PtCo, (001) slab, about 9 Å thick ({311} on the underlying cubic axes), with Ir for the outermost Pt by PBEsol → mean distance to the nearest neighbour 2.490 Å, height between the outermost atoms 7.195 Å, distance from a replaced site to the nearest atom of the rest of the film 2.456 Å
SbGa2P2As (#44), (100) surface plane, 5.9 Å film by PBE → mean distance to the nearest neighbour 2.489 Å, distance between the film's outermost nuclei 4.556 Å, shortest distance between two atoms 2.369 Å
GaInS2 (#164), 2D form, 3 layers by PBE+D3(BJ) → mean distance to the nearest neighbour 2.446 Å, height between the outermost atoms 20.81 Å, mean spacing of the layers 7.934 Å
Cu3AgO2 (#166), (0001) surface plane, 6.1 Å film by PBE → mean distance to the nearest neighbour 1.924 Å, distance between the film's outermost nuclei 5.078 Å, shortest distance between two atoms 1.823 Å
Nb3MoS8 (R3m), sheet, 2 layers by PBE+D3(BJ) → mean distance to the nearest neighbour 2.435 Å, height between the outermost atoms 9.083 Å, mean spacing of the layers 5.906 Å
Sc4YN5 (#12), (110) surface plane, 9.1 Å film by PBEsol → mean distance to the nearest neighbour 2.091 Å, distance between the film's outermost nuclei 8.154 Å, shortest distance between two atoms 1.918 Å
Mo5Ti2 (#12), (100) surface plane, 9.8 Å film by PBEsol → mean distance to the nearest neighbour 2.629 Å, distance between the film's outermost nuclei 8.685 Å, shortest distance between two atoms 2.574 Å
hcp Ag (P63/mmc), (11-20) surface, 8.6 Å film by PBEsol → mean distance to the nearest neighbour 2.773 Å, distance between the film's outermost nuclei 6.954 Å, shortest distance between two atoms 2.768 Å
PbS, (110) slab, about 8 Å thick, with Zn for the outermost Pb by rev-vdW-DF2 → mean distance to the nearest neighbour 2.506 Å, height between the outermost atoms 5.845 Å, distance from a replaced site to the nearest atom of the rest of the film 2.300 Å
Al2Ru, (10-10) slab, about 15 Å thick ({211} on the underlying cubic axes), with Ge for the outermost Al by PBEsol → mean distance to the nearest neighbour 2.515 Å, height between the outermost atoms 13.75 Å, distance from a replaced site to the nearest atom of the rest of the film 2.476 Å
ZnK4PAs (#160), (11-20) surface plane, 11.3 Å film by PBEsol → mean distance to the nearest neighbour 2.776 Å, distance between the film's outermost nuclei 8.651 Å, shortest distance between two atoms 2.193 Å
zinc-blende BP, (110) surface plane, 16.0 Å film by PBEsol → mean distance to the nearest neighbour 1.937 Å, distance between the film's outermost nuclei 14.65 Å, shortest distance between two atoms 1.888 Å
In2Ga3As4Sb (R3m), (11-20) surface, 4.2 Å film by r2SCAN → mean distance to the nearest neighbour 2.465 Å, distance between the film's outermost nuclei 2.939 Å, shortest distance between two atoms 2.391 Å
rock-salt HfC (Fm-3m), (001) surface, 7.0 Å film by PBE → mean distance to the nearest neighbour 2.270 Å, distance between the film's outermost nuclei 4.613 Å, shortest distance between two atoms 2.233 Å
FeCl2 (#136), (100) surface plane, 8.9 Å film by PBE (remark: not the ground state) → mean distance to the nearest neighbour 2.409 Å, distance between the film's outermost nuclei 8.318 Å, shortest distance between two atoms 2.368 Å
3R-InSe, 2D form, 2 layers by PBE+D3(BJ) → mean distance to the nearest neighbour 2.662 Å, height between the outermost atoms 13.70 Å, mean spacing of the layers 8.321 Å
W (Im-3m), (110) surface, 6.8 Å film by PBE → mean distance to the nearest neighbour 2.703 Å, distance between the film's outermost nuclei 4.368 Å, shortest distance between two atoms 2.703 Å
MoWC (#156), (11-20) surface plane, 6.1 Å film by PBEsol → mean distance to the nearest neighbour 2.062 Å, distance between the film's outermost nuclei 4.755 Å, shortest distance between two atoms 2.019 Å
cubic BaF2, (111) surface plane, 14.5 Å film by PBE → mean distance to the nearest neighbour 2.685 Å, distance between the film's outermost nuclei 12.47 Å, shortest distance between two atoms 2.674 Å
AgCoV (#44), (100) surface plane, 7.5 Å film by PBE (remark: doubtful) → mean distance to the nearest neighbour 2.388 Å, distance between the film's outermost nuclei 6.628 Å, shortest distance between two atoms 2.179 Å
Sn2SSe (R-3m), (11-20) surface, 8.3 Å film by PBEsol → mean distance to the nearest neighbour 2.668 Å, distance between the film's outermost nuclei 6.345 Å, shortest distance between two atoms 2.632 Å
PbCdPt (#129), (100) surface plane, 7.1 Å film by PBE → mean distance to the nearest neighbour 2.789 Å, distance between the film's outermost nuclei 5.339 Å, shortest distance between two atoms 2.711 Å
CuNi (#221), (110) surface plane, 6.0 Å film by PBE → mean distance to the nearest neighbour 2.429 Å, distance between the film's outermost nuclei 4.053 Å, shortest distance between two atoms 2.405 Å
SnCdPAs (#160), (11-20) surface plane, 6.4 Å film by PBEsol → mean distance to the nearest neighbour 2.548 Å, distance between the film's outermost nuclei 5.028 Å, shortest distance between two atoms 2.499 Å
Mg3SSeTe (#44), (100) surface plane, 4.3 Å film by PBEsol → mean distance to the nearest neighbour 2.468 Å, distance between the film's outermost nuclei 4.876 Å, shortest distance between two atoms 2.366 Å
HgCdSe2 (#156), (11-20) surface plane, 4.3 Å film by PBEsol → mean distance to the nearest neighbour 2.555 Å, distance between the film's outermost nuclei 2.606 Å, shortest distance between two atoms 2.551 Å
WZrPdS6 (#8), 2D form, 2 layers by PBE+D3(BJ) → mean distance to the nearest neighbour 2.403 Å, height between the outermost atoms 9.289 Å, mean spacing of the layers 5.600 Å
NbTaN2 (#187), (11-20) surface plane, 7.4 Å film by PBE → mean distance to the nearest neighbour 2.104 Å, distance between the film's outermost nuclei 5.922 Å, shortest distance between two atoms 2.010 Å
alpha-NaS, (10-10) surface plane, 4.4 Å film by PBE → mean distance to the nearest neighbour 2.434 Å, distance between the film's outermost nuclei 2.396 Å, shortest distance between two atoms 2.145 Å
CaNiZnP2 (I-4m2), (100) surface, 5.8 Å film by PBEsol → mean distance to the nearest neighbour 2.411 Å, distance between the film's outermost nuclei 4.580 Å, shortest distance between two atoms 2.226 Å
Sb2SSeTe (#11), (010) surface plane, 8.1 Å film by PBEsol → mean distance to the nearest neighbour 2.564 Å, distance between the film's outermost nuclei 6.477 Å, shortest distance between two atoms 2.438 Å
AuAlS3 (Cc), (010) surface, 16.9 Å film by PBEsol → mean distance to the nearest neighbour 2.287 Å, distance between the film's outermost nuclei 14.75 Å, shortest distance between two atoms 2.160 Å